Calculated properties

r2SCAN+SOC predicts that TiNb2TaC4 (P4/mmm) has a ΔE<sub>f</sub> of -0.83 eV per atom.
DFT (PBEsol) gives ScNi2Pt2Au (Imm2) a ΔE<sub>f</sub> of -0.56 eV per atom.
r2SCAN+D3(BJ) gives a free-standing 2D crystal of MnTa<sub>2</sub>S<sub>6</sub> (C2/m, #12) (1 layer) a ΔE<sub>f</sub> of -1.01 eV per atom.
PET-MAD-S 1.6 (machine-learned potential) predicts that Ag<sub>2</sub>HgGeS<sub>2</sub>Se<sub>2</sub> (Fmm2, #42) has a ΔE<sub>f</sub> of -0.27 eV per atom.
DFT (PBEsol) gives Ti<sub>3</sub>Si<sub>5</sub>C<sub>8</sub> (R3m, #160) a ΔE<sub>f</sub> of -0.15 eV per atom.
r2SCAN meta-GGA gives Pd8AuIn2 (Immm) a ΔE<sub>f</sub> of -0.32 eV per atom.
DFT (PBEsol) gives MgCd4S5 (R3m) a ΔE<sub>f</sub> of -0.78 eV per atom.
HSE06 hybrid DFT predicts that SiO2 (P6222) has a ΔE<sub>f</sub> of -2.97 eV per atom. As measured, SiO2 (phase not stated) has a formation enthalpy of -908.3 kJ/mol (298 K).
PET-OMAD-S (machine-learned potential) predicts that PdAu<sub>2</sub>In<sub>3</sub>Sn (P-1, #2) has a ΔE<sub>f</sub> of -0.27 eV per atom.
PET-MAD-S 1.6 (machine-learned potential) gives Sn3Ge4 (C2/m) a ΔE<sub>f</sub> of 0.03 eV per atom.
rMS-RPBEl gives Ta4Nb3C7 (R-3m) (remark: doubtful: it includes the strain energy of another functional's geometry) a ΔE<sub>f</sub> of -0.59 eV per atom.
r2SCAN meta-GGA gives AgGaSO (I2<sub>1</sub>2<sub>1</sub>2<sub>1</sub>, #24) a ΔE<sub>f</sub> of -0.98 eV per atom.
r2SCAN meta-GGA gives Ti3Zn2N (P4132) a ΔE<sub>f</sub> of -0.83 eV per atom.
DFT-LDA gives Ti<sub>4</sub>InSnC<sub>2</sub> (P-6m2, #187) (remark: doubtful: it includes the strain energy of another functional's geometry) a ΔE<sub>f</sub> of -0.79 eV per atom.
vdW-DF-cx predicts that K<sub>2</sub>TeBr<sub>4</sub>I<sub>2</sub> (C2/m, #12) (remark: doubtful: it includes the strain energy of another functional's geometry) has a ΔE<sub>f</sub> of -1.27 eV per atom.
DFT (PBEsol) predicts that Ag<sub>3</sub>Cu<sub>4</sub> (R-3m, #166) has a ΔE<sub>f</sub> of 0.10 eV per atom.
HSE06 hybrid DFT predicts that SrAu<sub>3</sub> (R-3m, #166) (remark: doubtful: it includes the strain energy of another functional's geometry) has a ΔE<sub>f</sub> of -0.50 eV per atom.
BEEF-vdW predicts that MnFePtAl<sub>3</sub> (I4/mmm, #139) (remark: doubtful: it includes the strain energy of another functional's geometry) has a ΔE<sub>f</sub> of -0.50 eV per atom.
r2SCAN meta-GGA predicts that CoNi<sub>2</sub>Si<sub>6</sub> (C2/m, #12) has a ΔE<sub>f</sub> of -0.41 eV per atom.
HSE06 hybrid DFT predicts that CaIrP (I4<sub>1</sub>md, #109) (remark: doubtful: it includes the strain energy of another functional's geometry) has a ΔE<sub>f</sub> of -1.01 eV per atom.
mBEEF predicts that Zr2Ti4NbN7 (Immm) (remark: doubtful: it includes the strain energy of another functional's geometry) has a ΔE<sub>f</sub> of -1.68 eV per atom.
MS-B86bl gives Nb<sub>6</sub>Se<sub>3</sub>S (Amm2, #38) (remark: doubtful: it includes the strain energy of another functional's geometry) a ΔE<sub>f</sub> of -0.61 eV per atom.
r2SCAN+D3(BJ) gives WMoS<sub>2</sub>Se<sub>2</sub> (Pmc2<sub>1</sub>, #26) a ΔE<sub>f</sub> of -0.85 eV per atom.
DFT (PBEsol) gives Al4InGa3N8 (Cm) (remark: doubtful: it relaxed to a cell whose proportions differ from the given one's by over 8%) a ΔE<sub>f</sub> of -0.96 eV per atom.